DFT results

[HSEsol] alpha-Bi₂O₂(SeO₃): high-frequency dielectric constant ε∞ = 4.45
[HSE06 hybrid DFT] columbite manganese niobate, r2SCAN-D4 optimized structure (remark: on the structure from r²SCAN+D4): high-frequency dielectric constant ε∞ = 4.98
[HSE06 hybrid DFT] CaCuP2O7 (P21/c), on the r2SCAN+rVV10 structure (remark: on the structure from r²SCAN+rVV10): high-frequency dielectric constant ε∞ = 2.86
[BLYP] potassium trimolybdate (C2/c, monoclinic): high-frequency dielectric constant ε∞ = 2.97
[revPBE+D3] beta-CdP2 (P43212): high-frequency dielectric constant ε∞ = 9.70 [experimental value: CdP2 (tetragonal): electronic permittivity = 8.1 (single crystal, in the basal plane, 300 K, infrared reflectivity oscillator fit)]
[DFT (PBE)] orthorhombic praseodymium scandate: high-frequency dielectric constant ε∞ = 4.93
[DFT (PBEsol)] marshite (copper(I) iodide): high-frequency dielectric constant ε∞ = 6.70 [experimental value: electronic permittivity = 5.5 (zincblende)]
[BLYP] bixbyite indium oxide (Ia-3, cubic): high-frequency dielectric constant ε∞ = 5.16 [experimental value: electronic permittivity = 4.6 (bixbyite)]
[DFT-LDA] RTA (rubidium titanyl arsenate): high-frequency dielectric constant ε∞ = 3.94
[B3LYP] monoclinic double perovskite strontium yttrium niobate: high-frequency dielectric constant ε∞ = 3.99
[B3LYP] montebrasite (LiAl(PO₄)(OH)): high-frequency dielectric constant ε∞ = 2.57
[B3LYP] Ca₂AlTaO₆ (P2₁/c, monoclinic): high-frequency dielectric constant ε∞ = 3.81
[B3LYP] zinc blende aluminum antimonide: high-frequency dielectric constant ε∞ = 10.0 [experimental value: electronic permittivity = 10.24 (300 K)]
[B3LYP] beryllonite (sodium beryllium phosphate): high-frequency dielectric constant ε∞ = 2.37
[HSE06+D3] 6H-perovskite Ba₃MgSb₂O₉: high-frequency dielectric constant ε∞ = 3.58
[r2SCAN meta-GGA] orthorhombic germanium selenide, r2SCAN-D4 optimized structure: high-frequency dielectric constant ε∞ = 12.2